triclinic ZnP2O6 (zinc metaphosphate) (P1) by DD-r²SCANH with spin-orbit coupling => excess of the least direct gap over the band gap by DD-r2SCANH 0.00 eV